PuPt2Si2 (P4/nmm)
functional: r2SCAN
remark: not the ground state
density of states within about 0.4 eV of the Fermi level: 0.847 states/eV per atom
spin polarisation near the Fermi level: 46.19 %
largest spin moment on one atom: 5.021 μB

Sc2Pt4AlGe (Amm2), Ir substituting for Pt (next to 1 Al, 2 Ge, 4 Pt and 4 Sc), 1 in 12
functional: PBEsol
density of states within about 0.4 eV of the Fermi level: 0.352 states/eV per atom

Sc4C2SbP (P-6m2), neutral native Sb interstitial, 32-atom cell
functional: r2SCAN
density of states within about 0.4 eV of the Fermi level: 0.199 states/eV per atom

Nb2GaC MAX phase (P63/mmc), Hg substituting for Ga, 1 in 8
functional: HSE06
density of states within about 0.4 eV of the Fermi level: 0.322 states/eV per atom

Ti6Al2N (Fm-3m)
functional: PBEsol
density of states within about 0.4 eV of the Fermi level: 1.058 states/eV per atom

Hf4ZnInC2 (P-6m2), Cd substituting for In, 1 in 4
functional: SCAN+rVV10
density of states within about 0.4 eV of the Fermi level: 0.482 states/eV per atom

PtAg3 (Pm-3m), Au substituting for Ag, 1 in 24
functional: PBEsol
density of states within about 0.4 eV of the Fermi level: 0.371 states/eV per atom

auricupride (AuCu3)
functional: vdW-DF3-opt2
density of states within about 0.4 eV of the Fermi level: 0.292 states/eV per atom

MgCu8In3 (P3m1), neutral In vacancy (next to 12 Cu, 3 In and 1 Mg), 36-atom cell
functional: PBEsol
density of states within about 0.4 eV of the Fermi level: 0.330 states/eV per atom

NiSi (Pmmn), Al substituting for Ni, 1 in 16
functional: HSE06
density of states within about 0.4 eV of the Fermi level: 0.275 states/eV per atom

Zr5Ru (C2/m), Hf substituting for Zr (13-fold site), 1 in 30
functional: rMGGAC
density of states within about 0.4 eV of the Fermi level: 1.032 states/eV per atom

Hf3PTe3 (P2_1/m), neutral Te vacancy (3-fold site), 28-atom cell
functional: r2SCAN
density of states within about 0.4 eV of the Fermi level: 0.399 states/eV per atom